Computed values

With GGA-PBEsol, we obtain for the band of the bend of OH bonded to C and Hf (mixed with the wag of CH2 bonded to C and O; twist of CH2 bonded to C and O; the higher in wavenumber of 2 such; one mode per cell) at the reacting site after the step O-HfCl3* + glycol → O-HfCl2(OCH2CH2OH)* + HCl (earlier: HfCl4 binds at O-H and loses Cl as HCl) on alpha-cristobalite SiO$_2$ (101) surface carrying 4.9 × 10¹⁴ single silanols/cm² (simulation cell of 1.6 nm²) (remark: not checked against measurements; another conformer than in r2SCAN+rVV10; the product may have lower forms) an infrared intensity (per cell, field normal to the surface) of 10 km/mol.